First-principles data

1. tetragonal CrLa2O4 in I4/mmm, no. 139: SevenNet-l3i5 (machine-learned potential) mean atomic volume 14.5 Å^3/atom
2. trigonal Hg2S2SeZn in P3m1, no. 156, under uniaxial strain of -3% in the [1-100] direction, other dimensions fixed: PET-OMat-S (machine-learned potential) (remark: without LO-TO splitting) highest-frequency Γ mode without LO–TO splitting 283 cm-1
3. orthorhombic MoRu3Si3Zr2 in Amm2, no. 38, (001)-plane biaxial strain: +1.5%: PBEsol mean atomic volume 15.2 Å^3/atom
4. PbGe in F-43m, +0.8% uniaxial strain along [111]: PBEsol electronic density of states near the Fermi level (within about 0.2 eV) 0.164 states/eV per atom, average Fermi velocity 8.171 10⁵ m/s, E(ε) − E(0) 0.412 meV atom⁻¹, uniaxial stress (+ tensile, − compressive) 0.585 GPa
5. rhombohedral Al3GaO6 in R3, no. 146, -2% strain applied along the [0001] axis: PBE mean atomic volume 9.0 Å^3/atom
6. cubic MoNb in Pm-3m, no. 221: PBEsol incompressibility 236 GPa
7. tetragonal HfO9Sr3Ti2 in P4/mmm, no. 123, (001)-plane biaxial strain: +2.25%: PBE average of the two in-plane principal stresses (tension taken as positive) 7.238 GPa
8. hexagonal molybdenum monoarsenide in P6_3/mmc, no. 194: r²SCAN density 8.755 g cm⁻³, ⟨dNN⟩ 2.555 angstrom, length of lattice vector a 3.346 angstrom, lattice parameter c 6.686 angstrom, mean distance d_avg of the 6 nearest atoms from the As site 2.555 angstrom
9. monoclinic Co2Ge4PdPt in Pm, no. 6: PET-OMat-S (machine-learned potential) mean atomic volume 15.1 Å^3/atom
10. trigonal AsGa2In4Sb5 in P3m1, no. 156: optB86b-vdW calculated band gap 0.00 eV
11. rhombohedral AlGa3O6 in R3, no. 146, (0001)-plane biaxial strain: +1.6%: r2SCAN+D4 mean atomic volume 9.5 Å^3/atom
12. iron selenide, sheet: PBE (remark: doubtful) electronic density of states near the Fermi level (within about 0.2 eV) 0.697 states/eV per atom
13. cubic CdLi2Pd in Fm-3m, no. 225: r²SCAN frequency of the lowest Γ-point optical mode (negative values denote imaginary frequencies) 88.77 cm-1
14. tetragonal CdMgSe4Zn2 in P-42m, no. 111, (110)-plane biaxial strain: +2.4%: PBE+D3(BJ) calculated band gap 0.96 eV
15. orthorhombic cobalt monoboride in Pnma, no. 62, (001)-plane biaxial strain: +0.8%: LDA E(ε) − E(0) 1.642 meV atom⁻¹, average of the two in-plane principal stresses (tension taken as positive) 4.343 GPa
16. trigonal S5Se3W4 in P3m1, no. 156, (0001)-plane biaxial strain: -2%: PBE+D3(BJ) orientationally averaged effective hole mass (harmonic average) 1.180 m_0, E(ε) − E(0) 13.16 meV atom⁻¹, average of the two in-plane principal stresses (tension taken as positive) -5.904 GPa